DFT results

| Crystal | Symmetry | Method | Result | measured |
|---|---|---|---|---|
| S$_{3}$O$_{3}$F$_{8}$ | P1 | r²SCAN+D4 | ρ 2.50 g/cm³; formation energy ΔE$_{cp}$ relative to the most competing phases 104 meV/atom | - |
| SnVF8 | Imm2 | r²SCAN+rVV10 | ρ 3.79 g/cm³; formation energy ΔE$_{cp}$ relative to the most competing phases 56 meV/atom; cohesive energy per atom 4.40 eV per atom | - |
| Ni$_{4}$IrTe$_{4}$ | Fm-3m | DFT-PBEsol | ρ 8.61 g/cm³; N(E$_{F}$) 1.12 per eV per atom | - |
| AcGeN | P2$_{1}$/c | r²SCAN+rVV10 | ρ 8.08 g/cm³; formation energy ΔE$_{cp}$ relative to the most competing phases 85 meV/atom; cohesive energy per atom 5.15 eV per atom | - |
| CdPoO3 | Pna21 | DFT-PBEsol | ρ 8.65 g/cm³ | - |
| Ag2GeS3 | Cc | DFT-r2SCAN | ρ 4.79 g/cm³; formation energy ΔE$_{cp}$ relative to the most competing phases 7 meV/atom; cohesive energy per atom 3.37 eV per atom | Ag2GeS3 (orthorhombic, Cmc21): density 4.828 g/cm³ (calculated from lattice parameters, X-ray) |
| LiFe(PO4)(OH) | P-1 | r²SCAN+rVV10 | ρ 3.36 g/cm³; formation energy ΔE$_{cp}$ relative to the most competing phases -13 meV/atom; cohesive energy per atom 5.06 eV per atom | density 3.3 g/cm³ (tavorite) |
| FeNbO$_{4}$ (iron(III) niobate) | C2/m | DFT-PBE | ρ 4.53 g/cm³; formation energy ΔE$_{cp}$ relative to the most competing phases 12 meV/atom; cohesive energy per atom 6.14 eV per atom | - |
| beta-cadmium uranate | - | DFT-PBE | ρ 7.78 g/cm³; formation energy ΔE$_{cp}$ relative to the most competing phases -36 meV/atom; cohesive energy per atom 5.69 eV per atom | - |
| Lu$_{3}$NiPd$_{2}$In$_{3}$ | P-62m | DFT-r2SCAN | ρ 10.45 g/cm³; formation energy ΔE$_{cp}$ relative to the most competing phases -16 meV/atom; cohesive energy per atom 4.43 eV per atom; N(E$_{F}$) 0.68 per eV per atom | - |
| FeScNb2O8 | P2/c | r²SCAN+U | ρ 5.09 g/cm³; formation energy ΔE$_{cp}$ relative to the most competing phases 0 meV/atom | - |
| Li2CrNbO4 | P63/mmc | DFT-r2SCAN | ρ 5.08 g/cm³; cohesive energy per atom 5.57 eV per atom | - |
| LuBS$_{3}$ | Pna2$_{1}$ | DFT-PBE | ρ 5.00 g/cm³; formation energy ΔE$_{cp}$ relative to the most competing phases 91 meV/atom; cohesive energy per atom 5.06 eV per atom | - |
| NaCaBi | F-43m | DFT-r2SCAN | ρ 4.33 g/cm³; formation energy ΔE$_{cp}$ relative to the most competing phases 12 meV/atom; cohesive energy per atom 2.65 eV per atom | - |
| FePO$_{4}$ (iron phosphate) | P2 | DFT-r2SCAN | ρ 1.69 g/cm³; formation energy ΔE$_{cp}$ relative to the most competing phases 37 meV/atom; cohesive energy per atom 5.31 eV per atom | FePO4 (α, trigonal, P3121): density 3.02 g/cm³ |
| LiTlF$_{4}$ | Cmmm | DFT-r2SCAN | ρ 6.14 g/cm³; formation energy ΔE$_{cp}$ relative to the most competing phases 55 meV/atom; cohesive energy per atom 3.57 eV per atom | - |
| Pt$_{5}$AgAs | P4/mmm | DFT-r2SCAN | ρ 16.98 g/cm³; formation energy ΔE$_{cp}$ relative to the most competing phases 46 meV/atom; cohesive energy per atom 4.99 eV per atom; N(E$_{F}$) 0.64 per eV per atom | - |
| NaNdTe$_{2}$ | Fd-3m | DFT-PBE | ρ 5.19 g/cm³; formation energy ΔE$_{cp}$ relative to the most competing phases -65 meV/atom | - |
| LiCuO2 | Pmmn | DFT-r2SCAN | ρ 5.01 g/cm³; formation energy ΔE$_{cp}$ relative to the most competing phases 52 meV/atom; cohesive energy per atom 4.02 eV per atom | - |
| Cs$_{3}$CuS$_{2}$ | R-3c | r²SCAN+rVV10 | ρ 3.84 g/cm³; formation energy ΔE$_{cp}$ relative to the most competing phases -13 meV/atom; cohesive energy per atom 3.20 eV per atom | - |
| BaSrMn4N4 | P4/mmm | DFT-r2SCAN | ρ 5.94 g/cm³; formation energy ΔE$_{cp}$ relative to the most competing phases 39 meV/atom; cohesive energy per atom 4.24 eV per atom | - |
| NiVO$_{4}$ | Cmcm | r²SCAN+U | ρ 4.31 g/cm³ | - |
| KMo2F6 | I-4m2 | r²SCAN+U | ρ 3.50 g/cm³ | - |
| Te$_{2}$S$_{3}$ | Pnma | r²SCAN+rVV10 | ρ 4.36 g/cm³; cohesive energy per atom 2.70 eV per atom | - |